DFT results

PBEsol gives Nb2Ti4Mo3 (P-3m1) a density of states within about 0.2 eV of the Fermi energy of 1.515 states/eV per atom. PBEsol predicts that YbZn₂P₂ (P3̄m1) (remark: doubtful: the average over energy may be far from the value at the Fermi level itself, and can even change the other way) has a density of states within about 0.2 eV of the Fermi energy of 1.096 states/eV per atom. r²SCAN gives B2 VRu (Pm-3m) (at 12 GPa) a density of states within about 0.2 eV of the Fermi energy of 1.449 states/eV per atom and an average Fermi velocity of 3.407 10⁵ m/s. optB88-vdW gives CoMn (P3m1) a density of states within about 0.2 eV of the Fermi energy of 1.475 states/eV per atom, an average Fermi velocity of 2.365 10⁵ m/s, a DOS spin polarization near E_F of -1.02 % and a largest local magnetic moment (spin contribution) of 1.017 Bohr magnetons.